formula	space group	case	theory	remark	result
tetragonal niobium trialuminide	I4/mmm, No. 139	Al_Nb–V_Nb defect complex, TiAl3 prototype, Pearson symbol tI8	r2SCAN + transition-state theory with r2SCAN vibrations	this method missed its lab check on diffusion in compounds	lg D of the migrating defect in the [001] direction (c axis), D in cm² s⁻¹, 300 °C -50.8
orthorhombic dinickel silicide	Pnma, No. 62	Si_Ni–V_Ni defect complex	RPBE + transition-state theory with r2SCAN vibrations	the same calculation in r2SCAN missed its lab check on diffusion in compounds	lg D of the migrating defect in the [001] direction (c axis), D in cm² s⁻¹, 300 °C -12.8
Ta adatom on the Si-terminated C40 TaSi₂(101̄0) surface	-	lowest-energy surface reconstruction found within the (1×1) cell	RPBE + transition-state theory with r2SCAN vibrations	the same calculation in r2SCAN missed its lab check on pure metals' adatoms; its lowest form is Ta on Si's site plus Si adatom; a lower path may exist; may not be converged with the cell's size; this form of the face wouldn't be stable in equilibrium	log10 of the defect diffusion coefficient along [010] in cm²/s at 300 °C -13.5; log10 surface mass diffusivity δD [cm³/s], stoichiometric crystal, [010] direction, 100 °C -48.7; log10 surface mass diffusivity δD [cm³/s], stoichiometric crystal, [010] direction, 300 °C -34.7; log10 surface mass diffusivity δD [cm³/s], stoichiometric crystal, [010] direction, 400 °C -30.9
orthorhombic zirconium monosilicide	Cmcm, No. 63	Zr–Si vacancy pair	RPBE + transition-state theory with r2SCAN vibrations	the same calculation in r2SCAN missed its lab check on diffusion in compounds; a lower path may exist	base-10 logarithm of the b-axis defect diffusivity in cm²/s at 300 °C -24.4
orthorhombic lutetium monosilicide	Cmcm, No. 63	lutetium vacancy (V_{Lu})	r2SCAN + transition-state theory with r2SCAN vibrations	this method missed its lab check on diffusion in compounds	lg D of the migrating defect in the [001] direction (c axis), D in cm² s⁻¹, 300 °C -21.7
tetragonal ditantalum silicide	I4/mcm, No. 140	silicon vacancy (V_{Si})	RPBE + transition-state theory with r2SCAN vibrations	the same calculation in r2SCAN missed its lab check on diffusion in compounds; a lower path may exist	log10 of the defect diffusivity in the basal plane in cm²/s at 300 °C -56.4
tetragonal pentamolybdenum trisilicide	I4/mcm, No. 140	Mo_Si–V_Si defect complex	r2SCAN + transition-state theory with r2SCAN vibrations	this method missed its lab check on diffusion in compounds	lg D of the migrating defect in the [001] direction (c axis), D in cm² s⁻¹, 300 °C -34.3
single Sc adatom on the Al-terminated (111) surface of C15-Al₂Sc	-	non-reconstructed surface, lowest-γ termination	PBEsol + transition-state theory with r2SCAN vibrations	the same calculation in r2SCAN missed its lab check on pure metals' adatoms	log₁₀(D_d / cm² s⁻¹) at 300 °C -17.4; log10 [δ_sD_s (cm³/s)], 100 °C, stoichiometric compound -39.4; log10 [δ_sD_s (cm³/s)], 300 °C, stoichiometric compound -28.7; log10 [δ_sD_s (cm³/s)], 400 °C, stoichiometric compound -25.8
Si adatom on Ni/Si-terminated fluorite NiSi2(110)	-	unreconstructed	r2SCAN + transition-state theory with r2SCAN vibrations	this method missed its lab check on pure metals' adatoms; this ideal face wouldn't be stable in equilibrium	base-10 logarithm of the defect diffusion coefficient (cm²/s) across [1̄10] at 300 °C -9.3
orthorhombic titanium disilicide	Fddd, No. 70	silicon interstitial (Siᵢ), a shortest, b intermediate, c longest	RPBE + transition-state theory with r2SCAN vibrations	the same calculation in r2SCAN missed its lab check on diffusion in compounds	base-10 logarithm of the b-axis defect diffusivity in cm²/s at 300 °C -5.2
tetragonal titanium trialuminide	I4/mmm, No. 139	aluminum interstitial (Alᵢ), TiAl3 prototype, Pearson symbol tI8	PBEsol + transition-state theory with r2SCAN vibrations	the same calculation in r2SCAN missed its lab check on diffusion in compounds	log10 of the defect diffusivity in the basal plane in cm²/s at 300 °C -11.0
trigonal Pt₂Al₃	P3̄m1, No. 164	Al_Pt–V_Pt defect complex	RPBE + transition-state theory with r2SCAN vibrations	the same calculation in r2SCAN missed its lab check on diffusion in compounds; a lower path may exist	log10 of the defect diffusivity in the basal plane in cm²/s at 300 °C -19.8
single silicon adatom on the silicon-terminated (111) face of CsCl-structured OsSi	-	non-reconstructed surface, lowest-γ termination	r2SCAN + transition-state theory with r2SCAN vibrations	this method missed its lab check on pure metals' adatoms; this ideal face wouldn't be stable in equilibrium; uses lower magnetic states in which it wasn't relaxed	log₁₀(D_d / cm² s⁻¹) at 300 °C -7.3
Rh2Si	Pnma	interstitial Rh	PBEsol + transition-state theory with r2SCAN vibrations	the same calculation in r2SCAN missed its lab check on diffusion in compounds	base-10 logarithm of the b-axis defect diffusivity in cm²/s at 300 °C -5.6
orthorhombic Al₂Ti	Cmmm, No. 65	titanium vacancy (V_{Ti}), axes labelled so that a is shorter than b	r2SCAN + transition-state theory with r2SCAN vibrations	this method missed its lab check on diffusion in compounds; uses lower magnetic states in which it wasn't relaxed	base-10 logarithm of the b-axis defect diffusivity in cm²/s at 300 °C -22.7
Al monovacancy on C2/m CuAl(110) with Al termination	-	ideally cut slab, termination of lowest surface energy, bulk cell with β = 125°	r2SCAN + transition-state theory with r2SCAN vibrations	this method missed its lab check on pure metals' adatoms; a lower form of the defect may exist; this ideal face wouldn't be stable in equilibrium; the path runs obliquely to this direction	log10 of the defect diffusion coefficient along [11̄0] in cm²/s at 300 °C -8.4; log10 surface mass diffusivity δD [cm³/s], stoichiometric crystal, [11̄0] direction, 100 °C -23.4; log10 surface mass diffusivity δD [cm³/s], stoichiometric crystal, [11̄0] direction, 300 °C -18.5; log10 surface mass diffusivity δD [cm³/s], stoichiometric crystal, [11̄0] direction, 400 °C -17.1